Relaxed structures from a DFT study of a Ga vacancy near the interface of pseudomorphic Al0.25Ga0.75N on GaN(0001)

They can include metastable forms and reference structures, such as a clean host or a free molecule. Learned potentials proposed many of the starting structures, and made any amorphous part.

A periodic cell (Al20Ga139N160, charge +4, net moment 1 μB), relaxed in r2SCAN:
319
Lattice="12.7344 0 0 0 11.0283 0 0 0 25.7721" pbc="T T T"
N 3.181 1.837 0.673
N 6.364 1.838 0.721
N 9.548 1.835 0.675
N 12.731 1.838 0.717
N 1.587 4.592 0.719
N 4.774 4.593 0.719
N 7.954 4.592 0.711
N 11.141 4.591 0.72
N 6.364 7.35 0.673
N 3.179 7.353 0.719
N 9.546 7.351 0.721
N 12.73 7.351 0.676
N 1.589 10.107 0.718
N 4.771 10.106 0.721
N 7.956 10.105 0.722
N 11.137 10.106 0.72
Ga 1.594 0.92 1.349
Ga 4.765 0.92 1.353
Ga 7.962 0.92 1.353
Ga 11.136 0.92 1.351
Ga -0.001 3.673 1.362
Ga 3.179 3.667 1.351
Ga 6.365 3.675 1.362
Ga 9.547 3.668 1.35
Ga 1.583 6.434 1.351
Ga 4.776 6.435 1.351
Ga 7.949 6.433 1.351
Ga 11.146 6.434 1.352
Ga 3.178 9.189 1.362
Ga 6.363 9.181 1.355
Ga 9.549 9.189 1.364
Ga 12.732 9.183 1.351
N 1.591 0.918 3.298
N 4.771 0.918 3.3
N 7.958 0.918 3.3
N 11.138 0.918 3.3
N 3.182 3.672 3.299
N 6.365 3.675 3.306
N 9.547 3.672 3.298
N 12.732 3.674 3.307
N 1.587 6.432 3.299
N 4.774 6.433 3.299
N 7.954 6.431 3.299
N 11.141 6.432 3.3
N 3.181 9.189 3.307
N 6.364 9.186 3.301
N 9.548 9.188 3.307
N 12.732 9.187 3.3
Ga 3.18 1.836 3.943
Ga 6.363 1.836 3.94
Ga 9.547 1.836 3.943
Ga 12.731 1.835 3.939
Ga 1.589 4.594 3.939
Ga 4.771 4.594 3.94
Ga 7.956 4.594 3.941
Ga 11.138 4.593 3.939
Ga 6.363 7.35 3.944
Ga 9.546 7.349 3.94
Ga 3.179 7.35 3.94
Ga 12.731 7.351 3.942
Ga 1.587 10.109 3.94
Ga 4.772 10.108 3.941
Ga 7.954 10.107 3.941
Ga 11.14 10.108 3.94
N 0.003 1.835 5.889
N 3.186 1.836 5.892
N 6.369 1.836 5.891
N 9.552 1.835 5.892
N 1.595 4.593 5.889
N 4.777 4.593 5.891
N 7.961 4.593 5.892
N 11.144 4.592 5.889
N 0.002 7.35 5.891
N 6.369 7.35 5.894
N 9.551 7.349 5.89
N 3.185 7.35 5.89
N 1.593 10.107 5.89
N 4.777 10.107 5.891
N 7.96 10.107 5.89
N 11.144 10.106 5.889
Ga 1.597 0.916 6.529
Ga 4.78 0.916 6.53
Ga 7.962 0.915 6.528
Ga 11.148 0.915 6.527
Ga 0.006 3.673 6.526
Ga 3.188 3.673 6.529
Ga 6.371 3.673 6.53
Ga 9.555 3.673 6.529
Ga 1.597 6.43 6.528
Ga 4.778 6.431 6.529
Ga 7.963 6.43 6.53
Ga 11.147 6.431 6.526
Ga 0.005 9.188 6.528
Ga 3.188 9.188 6.53
Ga 6.371 9.189 6.53
Ga 9.555 9.188 6.528
N 1.597 0.917 8.48
N 4.779 0.917 8.481
N 7.96 0.914 8.479
N 11.148 0.915 8.477
N 0.006 3.673 8.478
N 3.188 3.673 8.479
N 6.37 3.673 8.485
N 9.555 3.673 8.481
N 1.595 6.431 8.478
N 4.777 6.431 8.48
N 7.961 6.431 8.482
N 11.146 6.432 8.476
N 0.004 9.188 8.479
N 3.187 9.189 8.483
N 6.369 9.189 8.482
N 9.553 9.189 8.482
Ga 0.003 1.834 9.112
Ga 3.186 1.836 9.115
Ga 6.368 1.833 9.114
Ga 9.553 1.83 9.106
Ga 1.596 4.594 9.112
Ga 4.775 4.595 9.113
Ga 7.962 4.593 9.113
Ga 11.148 4.595 9.106
Ga 0.002 7.351 9.11
Ga 3.183 7.351 9.114
Ga 6.366 7.352 9.11
Ga 9.553 7.35 9.111
Ga 1.592 10.109 9.115
Ga 4.777 10.109 9.117
Ga 7.959 10.107 9.117
Ga 11.146 10.107 9.114
N 0.007 1.832 11.067
N 3.192 1.836 11.071
N 6.372 1.831 11.073
N 9.557 1.824 11.059
N 1.604 4.594 11.068
N 4.778 4.596 11.072
N 7.969 4.592 11.075
N 11.156 4.597 11.061
N 9.557 7.35 11.069
N 0.005 7.351 11.063
N 3.186 7.351 11.071
N 6.368 7.353 11.065
N 1.593 10.111 11.07
N 4.783 10.111 11.076
N 7.961 10.107 11.077
N 11.149 10.104 11.07
Ga 1.601 0.919 11.702
Ga 4.78 0.918 11.707
Ga 7.966 0.916 11.698
Ga 11.153 0.913 11.695
Ga 0.013 3.672 11.683
Ga 3.19 3.672 11.7
Ga 6.368 3.67 11.677
Ga 9.575 3.662 11.669
Ga 1.594 6.431 11.697
Ga 4.777 6.435 11.694
Ga 7.962 6.439 11.682
Ga 11.151 6.433 11.692
Ga 0.007 9.186 11.699
Ga 3.187 9.192 11.689
Ga 6.37 9.188 11.702
Ga 9.557 9.189 11.69
N 9.591 3.617 13.628
N 0.02 3.671 13.636
N 6.371 3.674 13.642
N 3.187 9.198 13.642
N 1.634 0.939 13.667
N 4.758 0.938 13.685
N 7.992 0.933 13.675
N 11.127 0.925 13.661
N 3.197 3.641 13.673
N 1.561 6.447 13.662
N 4.802 6.455 13.666
N 7.931 6.455 13.657
N 11.176 6.45 13.664
N 0.007 9.152 13.665
N 6.369 9.151 13.675
N 9.554 9.187 13.652
Al 9.569 1.821 14.238
Ga 4.777 4.605 14.25
Ga 8.005 4.577 14.156
Ga 11.168 4.59 14.243
Al 6.361 7.349 14.244
Ga 9.557 7.349 14.249
Ga 0.011 1.835 14.265
Al 3.191 1.838 14.263
Ga 6.377 1.839 14.266
Ga 1.603 4.595 14.268
Al 0.005 7.353 14.252
Ga 3.172 7.361 14.256
Ga 1.593 10.114 14.267
Ga 4.777 10.106 14.273
Ga 7.961 10.103 14.268
Ga 11.154 10.104 14.268
N 9.565 1.811 16.144
N 8.019 4.541 16.097
N 3.199 1.841 16.17
N 0.007 1.872 16.233
N 1.585 4.576 16.238
N 11.206 4.577 16.213
N 6.358 7.331 16.171
N 3.157 7.41 16.218
N 12.728 7.354 16.157
N 1.615 10.103 16.233
N 4.754 10.093 16.249
N 7.986 10.085 16.247
N 11.109 10.076 16.239
N 6.387 1.913 16.294
N 4.829 4.599 16.251
N 9.535 7.365 16.263
Al 6.45 3.75 16.66
Ga 7.956 6.356 16.669
Ga 1.602 0.928 16.831
Ga 4.778 0.928 16.816
Ga 7.982 0.917 16.811
Ga 11.154 0.909 16.817
Ga 9.596 3.649 16.753
Al 0.023 3.671 16.819
Ga 3.202 3.669 16.827
Ga 1.577 6.436 16.82
Ga 11.16 6.424 16.8
Ga 4.72 6.469 16.82
Ga 0.004 9.184 16.826
Al 3.168 9.207 16.819
Ga 6.369 9.172 16.823
Al 9.549 9.181 16.809
N 6.552 4.683 18.478
N 7.141 5.793 18.529
N 9.764 3.507 18.693
N 0.021 3.676 18.721
N 3.143 9.223 18.719
N 9.549 9.177 18.721
N 4.747 0.926 18.794
N 8.001 0.901 18.796
N 11.12 0.931 18.787
N 1.633 0.961 18.796
N 3.232 3.643 18.796
N 1.523 6.441 18.784
N 11.188 6.435 18.781
N 4.619 6.539 18.793
N 6.371 9.09 18.799
N 12.73 9.151 18.797
Al 3.184 1.848 19.416
Al 9.562 1.778 19.43
Ga 0.011 1.852 19.405
Ga 1.594 4.595 19.406
Ga 11.19 4.592 19.426
Ga 4.682 4.731 19.45
Al 6.157 7.333 19.444
Al 0.028 7.357 19.406
Ga 3.063 7.417 19.426
Ga 7.962 10.029 19.428
Ga 1.579 10.141 19.412
Ga 4.731 10.052 19.408
Ga 11.178 10.136 19.414
Ga 6.376 1.481 19.533
Ga 9.866 7.514 19.525
N 3.179 1.838 21.297
N 9.547 1.826 21.298
N 6.35 7.342 21.287
N 12.715 7.349 21.29
N 6.36 1.864 21.367
N 12.728 1.875 21.359
N 1.558 4.577 21.358
N 4.797 4.585 21.361
N 11.179 4.574 21.362
N 3.156 7.4 21.377
N 9.542 7.39 21.367
N 1.611 10.095 21.364
N 4.733 10.083 21.357
N 7.979 10.086 21.368
N 11.098 10.084 21.36
N 7.926 4.568 21.594
Ga 1.586 0.922 21.985
Ga 4.722 0.904 22.009
Ga 7.989 0.914 22.019
Ga 11.148 0.918 21.99
Ga 9.59 3.642 21.988
Al 0.008 3.668 21.983
Ga 3.162 3.662 21.99
Al 6.313 3.658 21.992
Ga 1.569 6.433 21.994
Ga 4.746 6.447 22.009
Ga 11.168 6.413 22.016
Ga 7.929 6.462 21.988
Al 3.16 9.194 21.992
Ga 6.351 9.184 21.994
Al 9.544 9.215 22.009
Ga 12.731 9.18 21.988
N 1.621 0.94 23.929
N 4.735 0.935 23.936
N 7.988 0.934 23.941
N 11.104 0.935 23.93
N 3.178 3.636 23.929
N 9.551 3.63 23.934
N 6.352 3.667 23.868
N 12.73 3.675 23.865
N 1.546 6.451 23.934
N 4.799 6.454 23.937
N 7.918 6.459 23.928
N 11.169 6.451 23.94
N 6.359 9.147 23.929
N 12.727 9.148 23.93
N 3.176 9.193 23.872
N 9.544 9.188 23.875
Ga 12.732 1.842 24.547
Ga 7.95 4.588 24.543
Ga 1.588 10.109 24.548
Al 3.174 1.838 24.558
Ga 6.36 1.834 24.558
Al 9.552 1.83 24.562
Ga 1.581 4.592 24.55
Ga 4.765 4.594 24.555
Ga 11.15 4.587 24.555
Ga 3.168 7.361 24.552
Al 6.355 7.353 24.561
Ga 9.547 7.357 24.558
Al 12.731 7.354 24.561
Ga 4.761 10.1 24.556
Ga 7.954 10.098 24.559
Ga 11.139 10.105 24.553

A periodic cell (Al20Ga139N160, charge +4, net moment 1 μB), relaxed in r2SCAN:
319
Lattice="12.7344 0 0 0 11.0283 0 0 0 25.7721" pbc="T T T"
N 0.019 1.836 0.722
N 3.202 1.836 0.67
N 6.386 1.847 0.693
N 9.568 1.839 0.664
N 1.613 4.591 0.719
N 4.805 4.587 0.692
N 7.975 4.592 0.682
N 11.16 4.589 0.713
N 0.019 7.348 0.675
N 6.386 7.349 0.67
N 3.203 7.35 0.717
N 9.565 7.351 0.722
N 1.611 10.105 0.718
N 4.792 10.107 0.719
N 7.976 10.105 0.719
N 11.156 10.104 0.721
Ga 1.616 0.918 1.362
Ga 4.788 0.924 1.354
Ga 7.98 0.924 1.353
Ga 11.154 0.92 1.36
Ga 0.02 3.672 1.371
Ga 3.206 3.667 1.355
Ga 6.388 3.675 1.364
Ga 9.567 3.668 1.355
Ga 1.604 6.433 1.363
Ga 4.796 6.428 1.356
Ga 7.969 6.43 1.358
Ga 11.169 6.431 1.363
Ga 0.018 9.181 1.362
Ga 3.199 9.188 1.373
Ga 6.382 9.183 1.365
Ga 9.566 9.191 1.378
N 1.607 0.919 3.303
N 4.788 0.921 3.296
N 7.969 0.921 3.295
N 11.149 0.92 3.301
N 0.011 3.676 3.308
N 3.199 3.674 3.297
N 6.38 3.676 3.3
N 9.558 3.674 3.295
N 1.602 6.433 3.303
N 4.789 6.429 3.297
N 7.967 6.429 3.297
N 11.154 6.432 3.302
N 0.01 9.188 3.303
N 3.196 9.188 3.31
N 6.378 9.185 3.304
N 9.56 9.188 3.312
Ga 0.01 1.836 3.944
Ga 3.196 1.838 3.949
Ga 6.378 1.838 3.946
Ga 9.559 1.838 3.948
Ga 1.605 4.594 3.945
Ga 4.787 4.593 3.947
Ga 7.97 4.593 3.949
Ga 11.151 4.593 3.946
Ga 3.195 7.349 3.946
Ga 6.377 7.348 3.95
Ga 9.56 7.349 3.947
Ga 0.011 7.351 3.949
Ga 1.601 10.109 3.946
Ga 4.786 10.111 3.945
Ga 7.968 10.111 3.947
Ga 11.154 10.109 3.946
N 0.004 1.838 5.893
N 3.19 1.84 5.899
N 6.372 1.841 5.897
N 9.553 1.84 5.898
N 1.598 4.594 5.895
N 4.782 4.594 5.898
N 7.962 4.595 5.899
N 11.144 4.594 5.895
N 0.004 7.352 5.895
N 3.19 7.351 5.896
N 6.372 7.35 5.899
N 9.552 7.351 5.896
N 1.595 10.11 5.894
N 4.78 10.113 5.895
N 7.963 10.113 5.896
N 11.147 10.11 5.894
Ga 1.594 0.919 6.527
Ga 4.781 0.921 6.532
Ga 7.961 0.921 6.533
Ga 11.146 0.919 6.527
Ga 0.003 3.675 6.526
Ga 3.188 3.678 6.533
Ga 6.371 3.676 6.537
Ga 9.553 3.678 6.534
Ga 1.595 6.433 6.526
Ga 4.778 6.431 6.533
Ga 7.963 6.431 6.534
Ga 11.146 6.433 6.527
Ga 0.003 9.191 6.528
Ga 3.187 9.191 6.526
Ga 6.371 9.192 6.525
Ga 9.555 9.191 6.527
N 1.587 0.921 8.483
N 4.777 0.924 8.494
N 7.953 0.924 8.495
N 11.14 0.921 8.484
N 3.183 3.681 8.495
N 6.364 3.678 8.504
N 9.544 3.68 8.495
N 12.73 3.677 8.485
N 1.587 6.435 8.483
N 4.772 6.43 8.494
N 7.957 6.43 8.496
N 11.14 6.434 8.483
N 3.18 9.193 8.484
N 6.365 9.192 8.482
N 9.549 9.192 8.486
N 12.731 9.192 8.484
Ga 3.176 1.838 9.104
Ga 6.365 1.842 9.126
Ga 9.551 1.838 9.107
Ga 12.73 1.839 9.111
Ga 1.584 4.599 9.107
Ga 4.773 4.595 9.124
Ga 7.954 4.595 9.125
Ga 11.14 4.599 9.107
Ga 3.175 7.354 9.104
Ga 6.364 7.356 9.103
Ga 9.553 7.354 9.107
Ga 12.73 7.355 9.107
Ga 1.585 10.112 9.107
Ga 4.772 10.109 9.104
Ga 7.956 10.11 9.106
Ga 11.142 10.113 9.109
N 3.168 1.839 11.068
N 6.36 1.846 11.118
N 9.547 1.84 11.071
N 12.723 1.841 11.078
N 1.577 4.601 11.074
N 4.769 4.594 11.115
N 7.944 4.595 11.118
N 11.132 4.601 11.073
N 3.167 7.354 11.069
N 6.358 7.361 11.067
N 9.549 7.353 11.074
N 12.723 7.354 11.071
N 1.577 10.114 11.072
N 4.767 10.111 11.069
N 7.951 10.112 11.072
N 11.139 10.117 11.075
Ga 1.576 0.92 11.693
Ga 4.749 0.914 11.681
Ga 7.969 0.914 11.688
Ga 11.136 0.922 11.702
Ga 3.153 3.67 11.682
Ga 6.356 3.68 11.719
Ga 9.557 3.67 11.687
Ga 12.719 3.679 11.689
Ga 1.576 6.438 11.694
Ga 11.138 6.434 11.698
Ga 4.762 6.456 11.677
Ga 7.951 6.456 11.68
Ga 3.167 9.194 11.677
Ga 6.358 9.198 11.688
Ga 9.548 9.195 11.679
Ga 12.724 9.19 11.695
N 3.16 9.198 13.639
N 9.547 9.198 13.641
N 1.602 0.941 13.667
N 4.712 0.927 13.659
N 7.999 0.927 13.67
N 11.096 0.945 13.682
N 3.137 3.638 13.66
N 9.552 3.637 13.669
N 12.706 3.679 13.657
N 11.161 6.442 13.68
N 1.542 6.452 13.671
N 4.781 6.482 13.653
N 7.92 6.484 13.658
N 6.354 9.167 13.664
N 12.719 9.156 13.67
N 6.349 3.682 13.846
Ga 6.353 1.738 14.204
Al 3.154 1.836 14.25
Ga 4.662 4.654 14.198
Ga 8.029 4.656 14.201
Al 6.348 7.371 14.238
Al 9.546 1.844 14.272
Ga 12.72 1.841 14.271
Ga 1.55 4.603 14.269
Ga 11.129 4.596 14.29
Ga 3.148 7.371 14.259
Ga 9.558 7.372 14.258
Al 12.718 7.357 14.258
Ga 1.569 10.116 14.262
Ga 4.75 10.097 14.258
Ga 7.957 10.094 14.261
Ga 11.136 10.116 14.265
Al 6.336 3.684 16.098
N 6.34 7.363 16.144
N 3.167 1.843 16.159
N 6.356 1.848 16.229
N 9.526 1.865 16.203
N 12.719 1.88 16.243
N 1.521 4.578 16.246
N 4.748 4.601 16.219
N 7.917 4.613 16.227
N 3.16 7.394 16.233
N 9.544 7.395 16.228
N 12.712 7.351 16.167
N 1.605 10.098 16.233
N 4.727 10.097 16.233
N 7.979 10.089 16.238
N 11.1 10.103 16.238
N 11.109 4.564 16.296
Ga 1.576 0.922 16.825
Ga 4.744 0.924 16.797
Ga 7.956 0.91 16.808
Ga 11.133 0.926 16.823
Ga 3.143 3.668 16.798
Al 12.696 3.672 16.835
Ga 1.564 6.44 16.82
Ga 11.131 6.44 16.83
Ga 4.758 6.456 16.791
Ga 7.934 6.463 16.78
Al 3.16 9.198 16.808
Ga 6.348 9.194 16.81
Al 9.549 9.194 16.814
Ga 12.722 9.188 16.822
Ga 9.467 3.686 16.859
N 12.678 3.67 18.74
N 7.927 6.713 18.707
N 3.165 9.201 18.712
N 9.571 9.195 18.72
N 1.624 0.948 18.793
N 8.006 0.906 18.787
N 11.111 0.948 18.792
N 4.735 0.95 18.775
N 3.16 3.635 18.776
N 1.549 6.448 18.793
N 11.173 6.443 18.807
N 4.794 6.471 18.771
N 0.001 9.152 18.79
N 6.347 9.168 18.789
N 9.377 3.678 19.001
Ga 0.004 1.839 19.417
Al 3.17 1.837 19.408
Ga 1.519 4.6 19.404
Al 0.003 7.362 19.405
Ga 3.129 7.401 19.401
Al 6.32 7.385 19.402
Ga 9.6 7.375 19.402
Ga 7.982 10.036 19.401
Ga 1.582 10.119 19.404
Ga 4.732 10.077 19.397
Ga 11.163 10.106 19.402
Ga 6.378 1.498 19.493
Al 9.564 1.732 19.451
Ga 11.165 4.633 19.474
Ga 4.471 4.773 19.48
N 8.152 3.967 19.625
N 8.096 4.152 20.887
N 3.2 1.832 21.286
N 6.376 1.819 21.345
N 9.598 1.766 21.309
N 4.842 4.574 21.314
N 0.02 7.344 21.29
N 6.369 7.346 21.28
N 3.204 7.38 21.35
N 4.743 10.084 21.347
N 0.025 1.872 21.366
N 1.595 4.571 21.352
N 11.243 4.583 21.393
N 9.595 7.396 21.354
N 1.642 10.084 21.355
N 8.009 10.068 21.355
N 11.147 10.078 21.353
Al 6.348 3.612 21.884
Ga 1.613 0.906 21.988
Ga 4.737 0.896 22.007
Ga 8.013 0.883 22.017
Ga 11.203 0.883 22.005
Ga 3.18 3.637 21.998
Ga 9.721 3.577 21.984
Al 0.059 3.66 22.002
Ga 1.601 6.431 21.988
Ga 11.198 6.44 22.016
Ga 4.787 6.453 22.008
Ga 0.032 9.169 21.988
Al 3.185 9.181 21.985
Ga 6.357 9.226 21.992
Al 9.601 9.222 21.988
Ga 7.978 6.76 22.063
N 6.419 3.683 23.754
N 1.652 0.934 23.926
N 4.764 0.937 23.928
N 8.015 0.928 23.931
N 11.135 0.931 23.935
N 3.218 3.632 23.92
N 9.574 3.63 23.89
N 0.032 3.669 23.873
N 1.579 6.447 23.925
N 4.83 6.446 23.922
N 7.946 6.451 23.911
N 11.201 6.451 23.94
N 0.022 9.144 23.928
N 6.384 9.143 23.921
N 3.205 9.184 23.862
N 9.57 9.184 23.862
Ga 6.392 1.843 24.534
Ga 4.815 4.584 24.532
Ga 7.983 4.576 24.526
Ga 0.029 1.836 24.564
Al 3.201 1.832 24.565
Al 9.579 1.824 24.56
Ga 1.615 4.592 24.562
Ga 11.183 4.589 24.558
Al 0.03 7.352 24.567
Ga 3.194 7.356 24.559
Al 6.365 7.355 24.574
Ga 9.601 7.365 24.577
Ga 1.616 10.103 24.556
Ga 4.783 10.101 24.563
Ga 7.984 10.094 24.565
Ga 11.167 10.1 24.564

A periodic cell (Al20Ga139N160, charge +4, net moment 1 μB), relaxed in r2SCAN:
319
Lattice="12.7344 0 0 0 11.0283 0 0 0 25.7721" pbc="T T T"
N 0.007 1.854 0.717
N 3.191 1.853 0.669
N 6.375 1.866 0.694
N 9.558 1.855 0.672
N 1.599 4.609 0.719
N 4.793 4.606 0.694
N 7.966 4.609 0.683
N 11.151 4.607 0.722
N 0.007 7.366 0.675
N 3.192 7.37 0.719
N 6.378 7.367 0.664
N 9.554 7.368 0.713
N 1.6 10.123 0.716
N 4.781 10.127 0.719
N 7.965 10.127 0.722
N 11.147 10.124 0.72
Ga 1.605 0.935 1.36
Ga 4.779 0.942 1.355
Ga 7.966 0.941 1.359
Ga 11.146 0.936 1.364
Ga 0.012 3.687 1.376
Ga 3.196 3.684 1.354
Ga 6.377 3.694 1.365
Ga 9.555 3.685 1.358
Ga 4.789 6.449 1.352
Ga 7.959 6.45 1.355
Ga 1.594 6.451 1.363
Ga 11.155 6.455 1.363
Ga 0.008 9.199 1.361
Ga 3.189 9.207 1.373
Ga 6.372 9.199 1.361
Ga 9.556 9.206 1.373
N 1.6 0.93 3.301
N 4.782 0.932 3.297
N 7.963 0.932 3.299
N 11.144 0.93 3.303
N 0.005 3.685 3.311
N 3.193 3.684 3.296
N 6.375 3.686 3.301
N 9.553 3.684 3.297
N 1.596 6.443 3.303
N 4.784 6.44 3.295
N 7.961 6.439 3.296
N 11.148 6.443 3.302
N 0.005 9.197 3.302
N 3.19 9.199 3.309
N 6.372 9.195 3.302
N 9.554 9.198 3.309
Ga 0.006 1.845 3.946
Ga 3.191 1.848 3.948
Ga 6.372 1.848 3.948
Ga 1.601 4.603 3.946
Ga 4.782 4.604 3.946
Ga 7.964 4.604 3.95
Ga 11.146 4.604 3.946
Ga 0.005 7.361 3.949
Ga 3.191 7.359 3.945
Ga 6.372 7.358 3.949
Ga 9.553 7.358 3.946
Ga 1.596 10.118 3.946
Ga 4.782 10.12 3.945
Ga 7.962 10.119 3.945
Ga 11.148 10.117 3.946
Ga 9.554 1.847 3.951
N 0.003 1.839 5.894
N 3.189 1.841 5.898
N 6.371 1.843 5.899
N 9.552 1.841 5.9
N 1.598 4.596 5.896
N 4.781 4.597 5.897
N 7.961 4.596 5.899
N 11.143 4.596 5.895
N 0.003 7.354 5.895
N 3.19 7.353 5.895
N 6.371 7.352 5.899
N 9.551 7.353 5.895
N 1.595 10.111 5.894
N 4.78 10.114 5.895
N 7.961 10.114 5.895
N 11.145 10.111 5.894
Ga 1.595 0.92 6.526
Ga 4.78 0.922 6.533
Ga 7.96 0.921 6.534
Ga 11.146 0.919 6.527
Ga 0.003 3.677 6.526
Ga 3.189 3.679 6.532
Ga 6.37 3.678 6.537
Ga 9.552 3.679 6.534
Ga 1.595 6.435 6.526
Ga 4.778 6.433 6.533
Ga 7.962 6.433 6.534
Ga 11.145 6.435 6.527
Ga 0.003 9.192 6.527
Ga 3.187 9.192 6.526
Ga 6.37 9.192 6.526
Ga 9.553 9.192 6.527
N 1.593 0.914 8.482
N 4.781 0.916 8.495
N 7.955 0.915 8.496
N 11.144 0.913 8.482
N 0.001 3.672 8.484
N 3.189 3.675 8.494
N 6.368 3.672 8.504
N 9.548 3.674 8.496
N 1.591 6.43 8.483
N 4.776 6.424 8.495
N 7.96 6.424 8.496
N 11.143 6.43 8.482
N 0 9.186 8.483
N 3.185 9.186 8.485
N 6.368 9.184 8.483
N 9.551 9.185 8.485
Ga 0.001 1.831 9.105
Ga 3.181 1.832 9.103
Ga 6.368 1.835 9.124
Ga 9.555 1.83 9.104
Ga 1.591 4.594 9.105
Ga 4.778 4.59 9.126
Ga 7.958 4.589 9.125
Ga 11.145 4.594 9.107
Ga 0 7.349 9.107
Ga 3.181 7.347 9.107
Ga 6.368 7.349 9.107
Ga 9.555 7.347 9.107
Ga 1.59 10.105 9.107
Ga 4.777 10.101 9.107
Ga 7.959 10.099 9.109
Ga 11.144 10.103 9.109
N 3.178 1.826 11.066
N 6.367 1.832 11.116
N 9.556 1.823 11.068
N 12.733 1.825 11.07
N 1.59 4.589 11.07
N 4.78 4.584 11.118
N 7.954 4.581 11.117
N 11.143 4.59 11.073
N 3.178 7.34 11.073
N 6.367 7.345 11.072
N 9.552 7.338 11.073
N 12.731 7.342 11.071
N 1.586 10.1 11.072
N 4.777 10.094 11.074
N 7.957 10.091 11.077
N 11.143 10.096 11.075
Ga 1.586 0.906 11.691
Ga 4.757 0.898 11.681
Ga 7.975 0.896 11.679
Ga 11.148 0.902 11.691
Ga 0 3.663 11.677
Ga 3.166 3.657 11.681
Ga 6.366 3.664 11.719
Ga 9.568 3.655 11.68
Ga 1.584 6.425 11.693
Ga 4.773 6.442 11.688
Ga 7.959 6.44 11.687
Ga 11.143 6.426 11.697
Ga 3.175 9.181 11.68
Ga 6.366 9.178 11.7
Ga 9.555 9.174 11.689
Ga 12.732 9.176 11.696
N 12.733 3.655 13.638
N 3.17 9.179 13.641
N 1.616 0.922 13.665
N 4.723 0.902 13.658
N 8.007 0.897 13.656
N 11.116 0.912 13.665
N 3.159 3.62 13.659
N 9.574 3.613 13.658
N 1.552 6.436 13.669
N 11.163 6.438 13.679
N 4.798 6.465 13.67
N 7.929 6.454 13.669
N 6.365 9.134 13.683
N 12.73 9.138 13.67
N 9.554 9.162 13.657
N 6.365 3.658 13.846
Ga 6.366 1.713 14.198
Al 3.168 1.817 14.248
Al 9.563 1.807 14.241
Ga 4.683 4.633 14.205
Ga 8.049 4.624 14.2
Ga 12.731 1.819 14.262
Ga 1.57 4.584 14.261
Ga 11.162 4.583 14.258
Al 6.369 7.338 14.27
Ga 9.552 7.337 14.289
Al 12.727 7.341 14.258
Ga 3.158 7.353 14.262
Ga 1.579 10.099 14.262
Ga 4.761 10.074 14.262
Ga 7.967 10.071 14.267
Ga 11.144 10.088 14.27
N 9.551 1.804 16.145
Al 6.361 3.648 16.098
N 3.183 1.824 16.158
N 6.367 1.815 16.22
N 12.728 1.854 16.235
N 7.957 4.549 16.226
N 1.558 4.562 16.235
N 4.78 4.58 16.227
N 11.177 4.562 16.227
N 6.378 7.314 16.202
N 12.72 7.335 16.166
N 3.172 7.378 16.236
N 1.613 10.081 16.233
N 4.742 10.068 16.238
N 7.989 10.063 16.244
N 11.098 10.057 16.244
N 9.511 7.335 16.294
Ga 1.588 0.906 16.822
Ga 4.756 0.9 16.795
Ga 7.977 0.893 16.794
Ga 11.141 0.889 16.817
Ga 9.565 3.634 16.78
Ga 3.171 3.651 16.798
Al 12.732 3.654 16.812
Ga 1.573 6.423 16.817
Ga 4.76 6.435 16.807
Ga 11.145 6.413 16.829
Al 3.168 9.183 16.812
Ga 6.366 9.17 16.817
Al 9.543 9.154 16.833
Ga 12.731 9.168 16.826
Ga 7.929 6.354 16.858
N 9.774 3.498 18.706
N 0.007 3.659 18.718
N 9.539 9.134 18.739
N 3.168 9.204 18.715
N 1.633 0.944 18.79
N 4.74 0.94 18.774
N 8.008 0.91 18.777
N 11.118 0.9 18.79
N 3.189 3.635 18.775
N 1.548 6.446 18.79
N 11.169 6.44 18.806
N 4.782 6.483 18.785
N 0.003 9.142 18.794
N 6.368 9.146 18.792
N 7.873 6.281 19
Ga 0.003 1.828 19.396
Al 3.175 1.838 19.406
Al 9.573 1.77 19.405
Ga 1.545 4.6 19.398
Ga 11.188 4.606 19.401
Al 0 7.356 19.405
Ga 3.117 7.408 19.406
Ga 7.986 10.044 19.416
Ga 1.579 10.121 19.403
Ga 4.738 10.074 19.402
Ga 11.149 10.076 19.401
Ga 6.381 1.499 19.483
Ga 4.486 4.779 19.494
Ga 9.605 7.342 19.473
Al 6.279 7.404 19.45
N 7.514 5.072 19.624
N 7.642 4.935 20.885
N 9.553 1.841 21.283
N 3.183 1.862 21.284
N 6.383 1.906 21.318
N 1.572 4.599 21.348
N 4.77 4.615 21.345
N 0.004 7.362 21.291
N 6.328 7.431 21.307
N 4.735 10.131 21.349
N 0.004 1.895 21.354
N 11.206 4.605 21.353
N 3.177 7.418 21.354
N 9.587 7.438 21.392
N 1.623 10.107 21.355
N 7.996 10.119 21.363
N 11.12 10.1 21.355
Al 6.303 3.693 21.887
Ga 1.598 0.929 21.983
Ga 4.73 0.942 21.999
Ga 7.988 0.933 22.013
Ga 11.19 0.895 21.99
Al 0.053 3.685 21.984
Ga 3.151 3.667 22.007
Ga 1.585 6.46 21.991
Ga 4.761 6.503 22.018
Ga 11.176 6.469 22.016
Ga 7.955 6.626 21.984
Ga 0.013 9.19 21.987
Al 3.174 9.219 21.986
Al 9.571 9.239 22.003
Ga 6.351 9.255 22.006
Ga 9.848 3.525 22.066
N 6.401 3.716 23.756
N 1.635 0.96 23.922
N 4.754 0.97 23.92
N 7.999 0.963 23.927
N 11.114 0.959 23.922
N 0.01 3.695 23.86
N 3.196 3.655 23.928
N 9.562 3.655 23.912
N 1.565 6.471 23.927
N 4.813 6.477 23.931
N 7.929 6.474 23.89
N 11.187 6.473 23.94
N 0.006 9.169 23.927
N 3.193 9.214 23.863
N 6.371 9.179 23.932
N 9.554 9.216 23.874
Ga 6.377 1.878 24.534
Ga 4.794 4.615 24.534
Ga 7.956 4.623 24.527
Al 9.559 1.835 24.576
Ga 0.013 1.86 24.558
Al 3.187 1.856 24.564
Ga 1.598 4.617 24.562
Ga 11.183 4.628 24.577
Al 0.014 7.377 24.567
Ga 3.181 7.385 24.562
Al 6.367 7.38 24.559
Ga 9.565 7.384 24.558
Ga 1.602 10.127 24.555
Ga 4.772 10.13 24.563
Ga 7.967 10.123 24.568
Ga 11.151 10.121 24.563
